First-principles data

| formula | space group | system | measured | functional | remark | result |
|---|---|---|---|---|---|---|
| RuPd$_3$ | Pm$\bar{3}$m | - | - | DFT-r2SCAN | - | lowest optical phonon frequency at Γ (imaginary shown as negative) 155.5 cm-1; electron-phonon coupling strength λ 0.387; electronic mean free path at T = 300 K 6.131 nm |
| Ra$_2$AsI | R$\bar{3}$m | -2% [11$\bar{2}$0] uniaxial strain | - | DFT-PBEsol | doubtful | average high-frequency dielectric constant 6.366; n$_∞$ (orientational average) 2.523 |
| Ta2W2Nb | C2/m | - | - | HSE03+SOC | - | D(E) averaged from about 0.2 eV below to about 0.2 eV above E$_F$ 0.809 states/eV per atom |
| Ag$_4$Zn$_2$SnGeS$_8$ | P1 | - | - | DFT-HSE06 | - | maximum phonon frequency at Γ (simulation cell) 383.9 cm-1; mixing energy relative to Ag$_2$ZnSnS$_4$ and Ag$_2$ZnGeS$_4$ in the Pc structure 2.263 meV per atom |
| HgGa$_4$P$_4$S | R3m | - | - | AM05 | - | harmonic mean of the directional hole effective masses 0.212 mₑ |
| tetragonal PbTiO3 | P4mm | +1% biaxial strain in the (100) plane | unstrained PbTiO3 (tetragonal, P4mm): highest zone-centre phonon 794 cm⁻¹ (single crystal, A1(LO3) mode, Raman) | DFT-PBEsol | without LO-TO splitting | maximum zone-center phonon frequency (no LO-TO splitting) 690 cm-1 |
| Co2NiPt3Cu6 | C2/m | - | - | DFT-r2SCAN | - | net spin moment 0.38 μB/atom |
| ordered Ni$_5$Sn$_{0.5}$Si$_{0.5}$ | C2/m | - | - | BLYP | - | net spin moment 0.09 μB/atom |
| BeZn$_4$S$_5$ | I$\bar{4}$m2 | in the BeZn$_4$Se$_5$ lattice | - | DFT-r2SCAN | - | nearest-neighbor distance averaged over all atoms 2.398 angstrom; average nearest-neighbor distance at the 4-coordinate S site 2.413 angstrom |
| antifluorite Mg$_2$C | - | +2.25% biaxial strain parallel to (110) | - | DFT-r2SCAN | - | volume 13.8 Å³ per atom |
| BiAsSe3 | R3m | - | - | MACE-MPA-0+D3(BJ) (machine-learned potential) | without LO-TO splitting | maximum zone-center phonon frequency (no LO-TO splitting) 226 cm-1 |
| Rb$_4$H$_3$Cl | Pm$\bar{3}$m | - | - | DFT-PBEsol | - | E$_{form}$ -0.62 eV/atom |
| NaNCO | R$\bar{3}$ | in the AgNCO lattice | - | DFT-PBEsol | without LO-TO splitting | maximum zone-center phonon frequency (no LO-TO splitting) 2162 cm-1 |
| In3Ga5P2As6 | R3m | at 3 GPa | - | r²SCANh+SOC | - | computed band-gap energy 0.88 eV |
| CsGeSbI$_6$ | P312 | at a pressure of 4 GPa | - | MACE-MPA-0 (machine-learned potential) | without LO-TO splitting | maximum zone-center phonon frequency (no LO-TO splitting) 182 cm-1 |
| Ni$_2$PtB$_3$ | C2/m | - | - | DFT-PBEsol | - | volume 9.5 Å³ per atom |
| Ti$_2$InO | P6$_3$/mmc | - | - | SG4 | - | D(E) averaged from about 0.2 eV below to about 0.2 eV above E$_F$ 0.776 states/eV per atom |
| stannite-type Cu$_2$CdGeTe$_4$ | - | - | - | DFT-HSE06 | - | volume 28.9 Å³ per atom |
| K$_2$AgLiTeSe | I2$_1$2$_1$2$_1$ | - | - | DFT-HSE06 | - | conduction-band effective mass 0.20 mₑ |
| antifluorite Rb2O | Fm-3m | - | formation enthalpy -339 kJ/mol (298 K) | DFT-HSE06 | doubtful: it includes the strain energy of another functional's geometry | E$_{form}$ -0.88 eV/atom |
| Hf$_2$NbS$_3$Te$_3$ | P3m1 | - | - | DFT (LDA) | doubtful: it includes the strain energy of another functional's geometry | E$_{form}$ -1.02 eV/atom |
| HfMoGe | Pnma | +4.5% biaxial strain parallel to (100) | - | DFT-HSE06 | - | volume 17.9 Å³ per atom |
| SrLaCu2Sb2 | P-3m1 | - | - | vdW-DF-cx | - | D(E) averaged from about 0.2 eV below to about 0.2 eV above E$_F$ 0.353 states/eV per atom |
| Ga$_4$PAsSb$_2$ | P3m1 | - | - | r²SCAN+D3(BJ)-ATM | - | volume 24.8 Å³ per atom |